First-principles data

## InCr3O4Cl4 (No. 42)
PBE+U results
harmonic average of the effective mass of holes over crystal directions: 1.193 m_e
maximum atom-resolved spin moment: 2.958 Bohr magnetons

## ScInN2 (No. 123)
r²SCAN results
remark: doubtful
harmonic average of the effective mass of holes over crystal directions: 0.531 m_e